TM gives the (11-20) facet of CoMoNi (space group P3m1, no. 156) (3.9 Å thick film) (remark: doubtful: it includes the strain energy of another functional's geometry) a specific surface energy of 2.70 J m-2.
HSE gives the (010) surface of MnOF2 (space group P21/c) (12.3 Å film) (remark: doubtful: it includes the strain energy of another functional's geometry) a specific surface energy of 0.33 J m-2.
HSE gives the (110) facet of Ni3SbSn2 (space group Cmcm, no. 63) (11.8 Å thick film) (remark: doubtful: it includes the strain energy of another functional's geometry) a specific surface energy of 1.29 J m-2.
vdW-DF gives the (100) facet of Co6Pd (space group I4/mmm, no. 139) (3.8 Å thick film) (remark: doubtful: it includes the strain energy of another functional's geometry) a specific surface energy of 2.17 J m-2.
r²SCAN gives the (10-10) facet of Au3Rh2Y3 (space group P-62m, no. 189) (18.5 Å thick film) a specific surface energy of 1.52 J m-2.
TM predicts that the (001) facet of GeNbPt (space group Pnma, no. 62) (7.5 Å thick film) (remark: doubtful: it includes the strain energy of another functional's geometry) has a specific surface energy of 2.25 J m-2.
PET-OMAD-S (machine-learned potential) gives the (110) facet of AgAlCuTi (space group P4mm, no. 99) (8.0 Å thick film) a specific surface energy of 1.65 J m-2.
BEEF-vdW gives the (11-20) facet of Co5Cu2 (space group R-3m, no. 166) (6.2 Å thick film) (remark: doubtful: it includes the strain energy of another functional's geometry) a specific surface energy of 2.18 J m-2.
r²SCAN predicts that the (11-20) facet of LaNi4Sn2Y (space group P-6m2, no. 187) (4.3 Å thick film) has a specific surface energy of 1.21 J m-2.
SevenNet-l3i5 (machine-learned potential) gives the (11-20) surface of KTlCl2 (space group R3m) (10.8 Å film) a specific surface energy of 0.15 J m-2.
HSE03+SOC predicts that the (110) surface of RhNiAl2 (space group Fm-3m) (12.4 Å film) (remark: doubtful: it includes the strain energy of another functional's geometry) has a specific surface energy of 1.61 J m-2.
r²SCAN gives the (010) facet of Ba3Ge2Mg (space group Ibam, no. 72) (15.3 Å thick film) a specific surface energy of 0.43 J m-2.
HSE gives the (101) facet of CuGa2Pd3 (space group P4/mmm, no. 123) (11.7 Å thick film) (remark: doubtful: it includes the strain energy of another functional's geometry) a specific surface energy of 1.46 J m-2.
vdW-DF3-opt1 predicts that the (010) facet of S3SbY (space group P2_1/m, no. 11) (12.2 Å thick film) (remark: doubtful: it includes the strain energy of another functional's geometry) has a specific surface energy of 0.72 J m-2.
LDA gives the (11-20) surface of LuScO2 (space group R-3m) (3.5 Å film) (remark: doubtful: it includes the strain energy of another functional's geometry) a specific surface energy of 1.18 J m-2.
r²SCAN predicts that the (010) facet of barium dicarbide (space group C2/c, no. 15) (4.7 Å thick film) has a specific surface energy of 0.62 J m-2.